Calculated properties

## ordered In0.5Ga0.25Al0.25P (P3m1), (11-20) facet, 10.1-Å-thick slab
HSE06@PBE results
ionization potential: 5.8 eV

## RbO (Immm), (100) facet, 10.4-Å-thick slab
r2SCAN results
ionization potential: 2.1 eV

## HfSi, slab cut parallel to the (10-10) plane, approximately 13 Å thick
RPBE results
work function φ: 4.4 eV

## Fe2PCl, nanosheet
LDA results
remark: doubtful: differences from other cells or methods may come from unequal k-meshes, smearings or other settings
maximum atom-resolved spin moment: 1.975 μB

## PtHfSe2Te2 (P3m1), neutral vacant Hf site, 24 atoms per supercell, pure elements as reference
PET-OMat-S (machine-learned potential) results
remark: doubtful: it includes the strain energy of another functional's geometry
defect formation enthalpy ΔHf: 4.2 eV

## ScB2N3 (C2/m), (100) facet, 10.9-Å-thick slab
LDA results
ionization potential: 4.8 eV

## CdPbS2 (R-3m), (10-10) facet, 4.6-Å-thick slab
PBE+D3(BJ) results
ionization potential: 5.2 eV

## FeCl2 (P4_2/mnm), (100) facet, 5.9-Å-thick slab
PBE results
remark: not the ground state
surface energy γ: 0.0 J/m²

## HfSSe (P3m1), neutral vacant S site, biaxially strained by +1% in the (0001) plane, cell of 27 atoms
PBE+D3(BJ) results
mean outward relaxation of the nearest neighbours around the defect: 0.335 Å
maximum atomic displacement in the host lattice: 0.335 Å

## InAg3 (P-3m1), neutral vacant Ag site (next to 9 Ag and 3 In), Ag-rich limit, 36-atom supercell
LDA results
remark: doubtful: it includes the strain energy of another functional's geometry
defect formation enthalpy ΔHf: 1.0 eV

## WZrO5 (Cc)
LDA results
lattice parameter along the a axis: 13.14 Å
length of lattice vector b: 4.812 Å
cell parameter along the c axis: 5.525 Å
density ρ: 7.117 g/cm3
average nearest-neighbor distance: 1.859 Å
angle β between the conventional lattice vectors a and c: 108.5 deg

## Sc2CSe (R3m), neutral vacant C site, 28 atoms per supercell, pure elements as reference
PBE results
defect formation enthalpy ΔHf: 0.5 eV